Relaxed structures from a DFT study of these cases:
- the reaction W(CO)4* + CO(g) → W(CO)5* at the added W atom (originally bonded to 4 W) on W(110) with an adatom
- the reaction W(CO)5* → W(CO)5(g) at the added W atom (originally bonded to 4 W) on W(110) with an adatom
- the reaction W* + 5 CO(g) → W(CO)5(g) at the added W atom (originally bonded to 4 W) on W(110) with an adatom
- the etch reaction W(s) + 5 CO(g) → W(CO)5(g) of bulk W (Im-3m)
- the added W atom (originally bonded to 4 W) carrying 4 CO on W(110) with an adatom
- the added W atom (originally bonded to 4 W) carrying 5 CO on W(110) with an adatom

They can include metastable forms and reference structures, such as a clean host or a free molecule. Learned potentials proposed many of the starting structures, and made any amorphous part.

A slab (5 C, 5 O and 76 W atoms), relaxed in r2SCAN+rVV10 with the first 25 atoms held:
86
Lattice="15.8066 0 0 7.9033 11.1769 0 0 0 25" pbc="T T F"
W 0 0 6
W 3.161 0 6
W 6.323 0 6
W 9.484 0 6
W 12.645 0 6
W 1.581 2.235 6
W 4.742 2.235 6
W 7.903 2.235 6
W 11.065 2.235 6
W 14.226 2.235 6
W 3.161 4.471 6
W 6.323 4.471 6
W 9.484 4.471 6
W 12.645 4.471 6
W 15.807 4.471 6
W 4.742 6.706 6
W 7.903 6.706 6
W 11.065 6.706 6
W 14.226 6.706 6
W 17.387 6.706 6
W 6.323 8.941 6
W 9.484 8.941 6
W 12.645 8.941 6
W 15.807 8.941 6
W 18.968 8.941 6
W 11.055 4.472 8.134
W 14.263 4.456 8.146
W 9.462 6.71 8.142
W 7.896 0.019 8.195
W 11.061 0.012 8.175
W 14.232 0.015 8.184
W 3.163 2.23 8.171
W 6.301 2.226 8.159
W 9.463 2.242 8.177
W 12.66 2.236 8.16
W 15.834 2.223 8.15
W 7.871 4.449 8.151
W 4.734 4.471 8.172
W 17.401 4.472 8.168
W 6.313 6.711 8.163
W 12.648 6.71 8.173
W 15.819 6.715 8.15
W 18.973 6.709 8.172
W 7.899 8.943 8.161
W 11.066 8.935 8.182
W 14.229 8.933 8.186
W 17.381 8.946 8.166
W 20.549 8.945 8.166
W 9.489 11.167 8.173
W 12.647 11.163 8.184
W 1.58 2.214 10.329
W 4.758 2.231 10.336
W 3.162 4.465 10.334
W 6.309 4.467 10.295
W 9.465 4.518 10.318
W 12.699 4.472 10.274
W 15.833 4.455 10.285
W 7.896 6.727 10.307
W 17.367 6.716 10.333
W 20.534 6.718 10.34
W 9.478 8.948 10.346
W 22.12 8.933 10.347
W 17.397 11.136 10.33
W 20.534 11.132 10.321
W 7.907 11.164 10.335
W 11.074 11.164 10.339
W 14.219 11.161 10.342
W 11.07 2.214 10.428
W 11.03 6.714 10.399
W 14.227 6.672 10.421
W 12.642 8.938 10.399
W 15.794 8.922 10.355
W 18.961 8.931 10.35
W 14.227 2.236 10.496
W 7.917 2.257 10.535
C 12.586 6.254 11.828
C 12.72 3.051 11.903
C 9.514 3.07 11.984
O 8.534 2.378 12.502
O 13.672 2.35 12.472
W 11.116 4.374 12.452
O 12.512 5.951 13.074
C 9.699 5.65 13.283
O 8.912 6.274 13.826
C 11.134 3.238 14.155
O 11.123 2.54 15.054

A slab (5 C, 5 O and 76 W atoms), relaxed in r2SCAN+rVV10 with the first 25 atoms held:
86
Lattice="15.8066 0 0 7.9033 11.1769 0 0 0 25" pbc="T T F"
W 0 0 6
W 3.161 0 6
W 6.323 0 6
W 9.484 0 6
W 12.645 0 6
W 1.581 2.235 6
W 4.742 2.235 6
W 7.903 2.235 6
W 11.065 2.235 6
W 14.226 2.235 6
W 3.161 4.471 6
W 6.323 4.471 6
W 9.484 4.471 6
W 12.645 4.471 6
W 15.807 4.471 6
W 4.742 6.706 6
W 7.903 6.706 6
W 11.065 6.706 6
W 14.226 6.706 6
W 17.387 6.706 6
W 6.323 8.941 6
W 9.484 8.941 6
W 12.645 8.941 6
W 15.807 8.941 6
W 18.968 8.941 6
W 6.291 2.237 8.142
W 12.697 2.243 8.131
W 7.903 0.015 8.197
W 11.062 0.01 8.183
W 14.24 0.011 8.184
W 3.16 2.232 8.172
W 9.471 2.237 8.157
W 15.843 2.23 8.154
W 4.726 4.477 8.167
W 7.879 4.463 8.152
W 11.062 4.468 8.173
W 14.255 4.461 8.156
W 17.396 4.477 8.171
W 6.318 6.71 8.167
W 9.484 6.694 8.184
W 12.64 6.699 8.179
W 15.808 6.715 8.162
W 18.966 6.716 8.174
W 7.902 8.936 8.163
W 11.062 8.925 8.178
W 14.227 8.94 8.161
W 20.548 8.948 8.164
W 17.387 8.962 8.176
W 9.489 11.164 8.177
W 12.637 11.165 8.173
W 1.583 2.226 10.326
W 4.743 2.228 10.322
W 11.152 2.206 10.334
W 6.299 4.466 10.311
W 12.693 4.509 10.346
W 15.836 4.478 10.297
W 18.964 4.482 10.337
W 7.889 6.704 10.333
W 14.25 6.72 10.329
W 17.395 6.731 10.336
W 20.532 6.721 10.343
W 6.323 8.922 10.342
W 9.486 8.913 10.344
W 12.633 8.904 10.345
W 15.805 8.976 10.343
W 18.953 8.968 10.346
W 14.178 11.139 10.32
W 20.55 11.128 10.324
W 7.922 11.151 10.334
W 11.059 11.166 10.339
W 7.849 2.268 10.382
W 9.402 4.469 10.394
W 11.054 6.68 10.429
W 9.466 0.011 10.459
W 14.252 2.249 10.467
C 9.6 2.625 11.697
C 12.764 2.972 11.938
O 8.832 1.535 12.073
O 13.728 2.289 12.474
W 11.045 4.114 12.528
C 9.547 5.268 13.327
C 12.288 5.446 13.444
O 8.758 5.913 13.854
O 12.98 6.167 14.004
C 11.063 2.859 14.123
O 11.083 2.103 14.977

A slab (5 C, 5 O and 76 W atoms), relaxed in r2SCAN+rVV10 with the first 25 atoms held:
86
Lattice="15.8066 0 0 7.9033 11.1769 0 0 0 25" pbc="T T F"
W 0 0 6
W 3.161 0 6
W 6.323 0 6
W 9.484 0 6
W 12.645 0 6
W 1.581 2.235 6
W 4.742 2.235 6
W 7.903 2.235 6
W 11.065 2.235 6
W 14.226 2.235 6
W 3.161 4.471 6
W 6.323 4.471 6
W 9.484 4.471 6
W 12.645 4.471 6
W 15.807 4.471 6
W 4.742 6.706 6
W 7.903 6.706 6
W 11.065 6.706 6
W 14.226 6.706 6
W 17.387 6.706 6
W 6.323 8.941 6
W 9.484 8.941 6
W 12.645 8.941 6
W 15.807 8.941 6
W 18.968 8.941 6
W 7.872 4.463 8.142
W 11.023 4.468 8.127
W 14.265 4.464 8.143
W 17.423 4.465 8.135
W 11.057 0.016 8.173
W 14.228 0.029 8.192
W 3.172 2.223 8.169
W 6.309 2.223 8.171
W 9.464 2.236 8.165
W 12.645 2.234 8.214
W 15.824 2.246 8.168
W 4.742 4.464 8.168
W 6.314 6.713 8.168
W 9.474 6.698 8.186
W 12.644 6.707 8.183
W 15.815 6.702 8.182
W 18.977 6.71 8.166
W 7.901 8.946 8.156
W 11.063 8.925 8.177
W 14.225 8.925 8.175
W 17.387 8.942 8.159
W 20.545 8.959 8.167
W 9.483 11.175 8.173
W 12.642 11.162 8.179
W 15.801 11.174 8.168
W 9.472 0.009 10.317
W 1.587 2.242 10.323
W 4.743 2.211 10.339
W 7.887 2.233 10.324
W 3.173 4.467 10.314
W 6.325 4.467 10.32
W 12.631 4.513 10.268
W 15.888 4.459 10.345
W 4.742 6.705 10.335
W 7.852 6.737 10.314
W 17.442 6.743 10.312
W 6.327 8.933 10.329
W 9.473 8.919 10.341
W 12.645 8.893 10.344
W 15.817 8.921 10.339
W 18.964 8.934 10.336
W 7.931 11.17 10.322
W 11.069 11.157 10.342
W 14.218 11.154 10.342
W 10.982 2.279 10.434
W 9.426 4.447 10.376
W 11.024 6.726 10.43
W 14.265 6.728 10.43
W 20.537 11.114 10.433
W 14.263 2.248 10.57
C 11.115 4.193 11.824
C 14.192 4.245 11.756
O 14.98 5.341 12.024
O 10.309 5.296 12.057
C 13.111 1.274 12.158
O 12.817 0.07 12.494
W 12.666 3.207 12.699
C 11.445 2.331 14.106
C 13.245 4.226 14.356
O 10.779 1.862 14.905
O 13.594 4.81 15.278

A slab (5 C, 5 O and 76 W atoms), relaxed in r2SCAN+rVV10 with the first 25 atoms held:
86
Lattice="15.8066 0 0 7.9033 11.1769 0 0 0 25" pbc="T T F"
W 0 0 6
W 3.161 0 6
W 6.323 0 6
W 9.484 0 6
W 12.645 0 6
W 1.581 2.235 6
W 4.742 2.235 6
W 7.903 2.235 6
W 11.065 2.235 6
W 14.226 2.235 6
W 3.161 4.471 6
W 6.323 4.471 6
W 9.484 4.471 6
W 12.645 4.471 6
W 15.807 4.471 6
W 4.742 6.706 6
W 7.903 6.706 6
W 11.065 6.706 6
W 14.226 6.706 6
W 17.387 6.706 6
W 6.323 8.941 6
W 9.484 8.941 6
W 12.645 8.941 6
W 15.807 8.941 6
W 18.968 8.941 6
W 12.641 2.242 8.143
W 15.848 2.238 8.143
W 17.421 4.475 8.139
W 11.048 0.001 8.15
W 14.23 0.005 8.181
W 3.184 2.229 8.165
W 6.314 2.231 8.174
W 9.443 2.251 8.151
W 4.745 4.475 8.173
W 7.872 4.48 8.161
W 11.018 4.466 8.151
W 14.241 4.479 8.156
W 6.322 6.724 8.186
W 9.47 6.692 8.19
W 12.646 6.696 8.184
W 15.807 6.692 8.194
W 18.976 6.718 8.171
W 11.062 8.933 8.167
W 14.224 8.918 8.182
W 17.383 8.939 8.16
W 7.905 8.955 8.188
W 20.552 8.954 8.182
W 9.502 11.166 8.154
W 12.655 11.166 8.173
W 15.798 11.166 8.166
W 1.606 2.249 10.295
W 4.744 2.225 10.333
W 7.883 2.231 10.298
W 11.031 2.191 10.325
W 14.315 2.269 10.314
W 6.329 4.472 10.334
W 12.565 4.483 10.348
W 18.97 4.487 10.324
W 7.888 6.724 10.342
W 11.059 6.744 10.329
W 17.425 6.73 10.324
W 20.561 6.727 10.342
W 12.651 8.918 10.346
W 15.8 8.896 10.347
W 18.97 8.954 10.344
W 11.049 11.162 10.335
W 14.215 11.151 10.337
W 17.371 11.154 10.312
W 12.624 0.02 10.405
W 15.808 0.041 10.437
W 15.854 4.448 10.393
W 9.468 8.964 10.351
W 22.126 8.952 10.397
W 9.474 4.452 10.515
W 14.23 6.692 10.452
C 14.124 3.92 11.727
C 14.207 0.518 11.84
C 11.029 3.636 12.012
O 14.814 5.073 12.081
W 12.674 2.432 12.452
O 10.048 4.321 12.51
O 14.095 0.851 13.075
C 11.326 1.109 13.304
O 10.568 0.449 13.847
C 12.681 3.617 14.112
O 12.651 4.351 14.983

A slab (5 C, 5 O and 76 W atoms), relaxed in r2SCAN+rVV10 with the first 25 atoms held:
86
Lattice="15.8066 0 0 7.9033 11.1769 0 0 0 25" pbc="T T F"
W 0 0 6
W 3.161 0 6
W 6.323 0 6
W 9.484 0 6
W 12.645 0 6
W 1.581 2.235 6
W 4.742 2.235 6
W 7.903 2.235 6
W 11.065 2.235 6
W 14.226 2.235 6
W 3.161 4.471 6
W 6.323 4.471 6
W 9.484 4.471 6
W 12.645 4.471 6
W 15.807 4.471 6
W 4.742 6.706 6
W 7.903 6.706 6
W 11.065 6.706 6
W 14.226 6.706 6
W 17.387 6.706 6
W 6.323 8.941 6
W 9.484 8.941 6
W 12.645 8.941 6
W 15.807 8.941 6
W 18.968 8.941 6
W 15.851 2.243 8.148
W 9.44 2.251 8.148
W 11.008 4.46 8.13
W 17.425 4.472 8.14
W 11.054 0.004 8.159
W 14.239 0.017 8.194
W 3.186 2.231 8.165
W 6.315 2.231 8.176
W 12.652 2.233 8.164
W 4.748 4.473 8.172
W 7.871 4.483 8.165
W 14.245 4.471 8.161
W 6.32 6.725 8.177
W 9.465 6.693 8.184
W 12.645 6.694 8.18
W 15.808 6.692 8.192
W 18.981 6.716 8.167
W 11.064 8.932 8.166
W 14.224 8.917 8.182
W 17.386 8.936 8.16
W 7.905 8.961 8.187
W 20.561 8.962 8.195
W 9.5 11.176 8.156
W 12.653 11.166 8.176
W 15.799 11.165 8.164
W 1.617 2.238 10.3
W 4.747 2.228 10.336
W 7.874 2.225 10.295
W 11.006 2.199 10.336
W 3.173 4.483 10.324
W 6.329 4.487 10.33
W 12.548 4.494 10.313
W 7.883 6.748 10.345
W 11.06 6.737 10.325
W 17.428 6.728 10.325
W 20.553 6.733 10.343
W 12.657 8.912 10.35
W 15.801 8.902 10.348
W 18.947 8.95 10.342
W 9.498 8.958 10.331
W 14.214 11.148 10.341
W 11.065 11.166 10.335
W 17.355 11.152 10.311
W 0.035 0.013 10.419
W 12.579 0.037 10.404
W 14.372 2.289 10.399
W 15.9 4.477 10.395
W 6.31 8.922 10.4
W 9.472 4.456 10.52
W 14.232 6.691 10.459
C 14.049 4.051 11.681
C 13.993 0.796 11.851
C 10.939 3.568 12.009
O 22.283 10.642 11.951
O 14.832 5.125 12.071
W 12.702 2.44 12.449
O 9.999 4.296 12.521
C 11.901 1.012 13.674
C 12.754 3.662 14.067
O 11.484 0.22 14.383
O 12.768 4.367 14.965

A molecule (5 C, 5 O and 1 W atoms), relaxed in r2SCAN+rVV10:
11
pbc="F F F"
W -0.249 0.197 0.353
C 0.116 -1.443 1.51
O 0.342 -2.382 2.124
C -1.94 -0.695 -0.359
O -2.865 -1.216 -0.788
C -0.616 1.829 -0.814
O -0.798 2.725 -1.503
C 1.445 1.081 1.065
O 2.418 1.558 1.433
C 0.769 -0.591 -1.08
O 1.379 -1.063 -1.939
